Simulation summary

| compound | symmetry | case | functional | remark | result | observed |
|---|---|---|---|---|---|---|
| Si6C5Ge | P-4m2, No. 115 | neutral point defect Li_i, 48-atom cell | GFN1-xTB (tight binding) | - | near-Fermi-level density of states (DOS, window half-width ≈ 0.4 eV) 0.060 states/eV per atom | - |
| Mg4Bi3 | I-43d | neutral Mg vacancy, 28-atom cell | DFT-PBEsol | - | near-Fermi-level density of states (DOS, window half-width ≈ 0.4 eV) 0.564 states/eV per atom | - |
| Hf2Mo3Si | P6_3/mmc, No. 194 | neutral point defect V_Mo, 36-atom cell | hybrid DFT (HSE06) | - | near-Fermi-level density of states (DOS, window half-width ≈ 0.4 eV) 0.578 states/eV per atom | - |
| Zr5Ga3 | I4/mcm, No. 140 | - | DFT (LDA) | - | near-Fermi-level density of states (DOS, window half-width ≈ 0.4 eV) 1.056 states/eV per atom | - |
| Ga2AlP2Sb | Fmmm, No. 69 | - | r2SCAN-L | - | near-Fermi-level density of states (DOS, window half-width ≈ 0.4 eV) 0.477 states/eV per atom | - |
| cubic perovskite BaMoO3 | - | point defect Ca_Mo, 1 in 8 | TM | - | near-Fermi-level density of states (DOS, window half-width ≈ 0.4 eV) 0.356 states/eV per atom | - |
| orthorhombic RuB2 | - | point defect O_B, 1 in 16 | optPBE-vdW | - | near-Fermi-level density of states (DOS, window half-width ≈ 0.4 eV) 0.257 states/eV per atom | - |
| δ′-NbN | - | point defect Si_Nb, 1 in 18 | DFT (r2SCAN) | - | near-Fermi-level density of states (DOS, window half-width ≈ 0.4 eV) 0.235 states/eV per atom | - |
| Ti4GaGeN2 | P-6m2, No. 187 | point defect Sn_Ga, 1 in 4 | DFT (LDA) | - | near-Fermi-level density of states (DOS, window half-width ≈ 0.4 eV) 0.515 states/eV per atom | - |
| TaRu3B | Pm-3m, No. 221 | neutral point defect Ru_i, 40-atom cell | DFT (r2SCAN) | - | near-Fermi-level density of states (DOS, window half-width ≈ 0.4 eV) 0.379 states/eV per atom | - |
| BaMg2Zn2Ge2 | R-3m | Ga substituting for Ge, 1 in 8 | SOGGA | doubtful | near-Fermi-level density of states (DOS, window half-width ≈ 0.4 eV) 0.286 states/eV per atom | - |
| SrRuO3 | I4/mcm | - | DFT (r2SCAN) | - | near-Fermi-level density of states (DOS, window half-width ≈ 0.4 eV) 0.296 states/eV per atom; near-EF spin polarization -78.64 %; maximum local spin moment 1.248 μB | SrRuO3 (perovskite, Pnma): ordered moment 1.4 μB (for Ru, neutron diffraction) |
| BaTi4S8 | R-3m, No. 166 | point defect Se_S (site 1 of 2), 12.5% Se | WC | - | near-Fermi-level density of states (DOS, window half-width ≈ 0.4 eV) 0.545 states/eV per atom | - |
| Sc2Ti2BiSb | I4mm | - | r2SCAN+rVV10 | - | near-Fermi-level density of states (DOS, window half-width ≈ 0.4 eV) 1.049 states/eV per atom | - |
| Mg3Ir2PtIn3 | P-62m, No. 189 | - | vdW-DF-cx | - | near-Fermi-level density of states (DOS, window half-width ≈ 0.4 eV) 0.426 states/eV per atom | - |
| Fe4MnSi7 | C2/m | far pair | DFT (r2SCAN) | - | near-Fermi-level density of states (DOS, window half-width ≈ 0.4 eV) 0.279 states/eV per atom; near-EF spin polarization 24.24 %; total spin moment per cell 7.751 μB; maximum local spin moment 3.528 μB; pair interaction energy (negative = attractive) -0.008 eV | - |
| Ti3Nb13 | Amm2, No. 38 | point defect Hf_Ti (next to 12 Nb and 2 Ti), 1 in 6 | DFT (r2SCAN) | - | near-Fermi-level density of states (DOS, window half-width ≈ 0.4 eV) 1.396 states/eV per atom | - |
| Ca2Ir3Rh | R-3m, No. 166 | - | OFR2 | - | near-Fermi-level density of states (DOS, window half-width ≈ 0.4 eV) 0.938 states/eV per atom | - |
| Fe13Ir3 | P4/mmm, No. 123 | neutral point defect V_Ir (site 2 of 3), 32-atom cell | r2SCAN+rVV10 | - | near-Fermi-level density of states (DOS, window half-width ≈ 0.4 eV) 0.605 states/eV per atom; near-EF spin polarization -44.59 %; total spin moment per cell 77.07 μB; maximum local spin moment 3.078 μB | - |
| NbVMoSi | Ama2, No. 40 | - | rev-vdW-DF2 | - | near-Fermi-level density of states (DOS, window half-width ≈ 0.4 eV) 0.775 states/eV per atom | - |
| La4NiGa3 | Pmm2, No. 25 | neutral point defect La_Ni, 32-atom cell | r2SCAN+rVV10 | - | near-Fermi-level density of states (DOS, window half-width ≈ 0.4 eV) 0.852 states/eV per atom | - |
| HfTaS2Se2 | P3m1, No. 156 | neutral point defect Se_S (next to 3 Ta), 24-atom cell | r2SCAN+rVV10+SOC | - | near-Fermi-level density of states (DOS, window half-width ≈ 0.4 eV) 0.333 states/eV per atom | - |
| Co3Cu3Al8 | P-1, No. 2 | neutral point defect Cu_Al (site 1 of 4), 28-atom cell | DFT-PBEsol | doubtful: it relaxed to a cell whose proportions differ from the given one's by over 8% | near-Fermi-level density of states (DOS, window half-width ≈ 0.4 eV) 0.437 states/eV per atom | - |
| ZrTe | P-6m2 | Pb substituting for Zr, 1 in 18 | rev-vdW-DF2 | - | near-Fermi-level density of states (DOS, window half-width ≈ 0.4 eV) 0.382 states/eV per atom | - |